With the Boltzmann equation for a metal (on r²SCAN's electron-phonon coupling, with PBEsol's spin-orbit correction), we obtain for intermetallic MgIr8Al7 (P4/mmm) a r2SCAN electron mean free path at room temperature, including any spin-orbit correction of 147.2 nm, a phonon contribution to the electrical resistivity at room temperature at the r2SCAN level, with any spin-orbit coupling (SOC) correction included of 2.14 μΩ·cm, a r2SCAN resistivity of a square wire of width 8 nm at room temperature, including any spin-orbit correction of 29.3 μΩ·cm, a Drude scattering time τ at room temperature of 124.7 fs, a resistivity anisotropy ρ_max/ρ_min (r2SCAN, with any spin-orbit correction) of 1.18 and a r2SCAN electron-phonon resistivity at room temperature in the lowest-resistivity direction, including any SOC correction of 1.93 μΩ·cm. With phonons alone in r²SCAN, at 300 K, we obtain for TiGeSi (Cmcm) a r2SCAN electron mean free path at room temperature, including any spin-orbit correction of 13.4 nm and a phonon contribution to the electrical resistivity at room temperature at the r2SCAN level, with any spin-orbit coupling (SOC) correction included of 20.49 μΩ·cm. Calculations on yttrium niobium boride (YNbB4) (Pbam) with phonons alone in r²SCAN, at 300 K yield a r2SCAN electron mean free path at room temperature, including any spin-orbit correction of 12.0 nm and a phonon contribution to the electrical resistivity at room temperature at the r2SCAN level, with any spin-orbit coupling (SOC) correction included of 44.82 μΩ·cm. Calculations on intermetallic Cu3Al (C2/m) with phonons alone in r²SCAN, at 300 K yield a r2SCAN electron mean free path at room temperature, including any spin-orbit correction of 18.6 nm and a resistivity due to electron-phonon scattering at room temperature of 5.03 μΩ·cm. With phonons alone in r²SCAN, at 300 K, we obtain for titanium molybdenum carbide (TiMo2C3) (P-6m2) a r2SCAN electron mean free path at room temperature, including any spin-orbit correction of 13.8 nm and a resistivity due to electron-phonon scattering at room temperature of 26.82 μΩ·cm. With phonons alone in r²SCAN, at 300 K, we obtain for RuB (I41md) a r2SCAN electron mean free path at room temperature, including any spin-orbit correction of 4.1 nm and a phonon contribution to the electrical resistivity at room temperature at the r2SCAN level, with any spin-orbit coupling (SOC) correction included of 28.32 μΩ·cm. Calculations on titanium aluminum carbide (Ti2AlC) (P63/mmc) with phonons alone in r²SCAN, at 300 K yield a r2SCAN electron mean free path at room temperature, including any spin-orbit correction of 11.0 nm and a phonon contribution to the electrical resistivity at room temperature at the r2SCAN level, with any spin-orbit coupling (SOC) correction included of 16.83 μΩ·cm. Calculations on chromium boride (Cr5B3) (I4/mcm) with phonons alone in r²SCAN, at 300 K yield a r2SCAN electron mean free path at room temperature, including any spin-orbit correction of 3.2 nm and a phonon contribution to the electrical resistivity at room temperature at the r2SCAN level, with any spin-orbit coupling (SOC) correction included of 26.53 μΩ·cm. With phonons alone in r²SCAN, at 300 K, we obtain for Ti2CN (P4/mmm) a r2SCAN electron mean free path at room temperature, including any spin-orbit correction of 6.7 nm and a resistivity due to electron-phonon scattering at room temperature of 15.39 μΩ·cm. Calculations on Sc4AsSe3 (I4/mmm) with phonons alone in r²SCAN, at 300 K yield a r2SCAN electron mean free path at room temperature, including any spin-orbit correction of 5.6 nm and a phonon contribution to the electrical resistivity at room temperature at the r2SCAN level, with any spin-orbit coupling (SOC) correction included of 27.84 μΩ·cm. With phonons alone in r²SCAN, at 300 K, we obtain for calcium scandium oxide (Ca2ScO3) (Immm) a r2SCAN electron mean free path at room temperature, including any spin-orbit correction of 6.9 nm and a phonon contribution to the electrical resistivity at room temperature at the r2SCAN level, with any spin-orbit coupling (SOC) correction included of 23.78 μΩ·cm. With phonons alone in r²SCAN, at 300 K, we obtain for NaCaCu2H6 (P4/mmm) a r2SCAN electron mean free path at room temperature, including any spin-orbit correction of 24.5 nm and a resistivity due to electron-phonon scattering at room temperature of 9.22 μΩ·cm. Calculations on magnesium zirconium oxide (MgZr3O) (Cmcm) with phonons alone in r²SCAN, at 300 K yield a r2SCAN electron mean free path at room temperature, including any spin-orbit correction of 3.9 nm and a phonon contribution to the electrical resistivity at room temperature at the r2SCAN level, with any spin-orbit coupling (SOC) correction included of 53.20 μΩ·cm. Calculations on Zr2AlC MAX phase with phonons alone in r²SCAN, at 300 K yield a r2SCAN electron mean free path at room temperature, including any spin-orbit correction of 8.5 nm and a phonon contribution to the electrical resistivity at room temperature at the r2SCAN level, with any spin-orbit coupling (SOC) correction included of 23.47 μΩ·cm. Calculations on zirconium beryllium boride (Zr4BeB7) (P6/mmm) with phonons alone in r²SCAN, at 300 K yield a r2SCAN electron mean free path at room temperature, including any spin-orbit correction of 22.3 nm and a resistivity due to electron-phonon scattering at room temperature of 7.72 μΩ·cm. With phonons alone in r²SCAN, at 300 K, we obtain for In4As3Se (I-42m) a r2SCAN electron mean free path at room temperature, including any spin-orbit correction of 8.8 nm and a phonon contribution to the electrical resistivity at room temperature at the r2SCAN level, with any spin-orbit coupling (SOC) correction included of 35.08 μΩ·cm.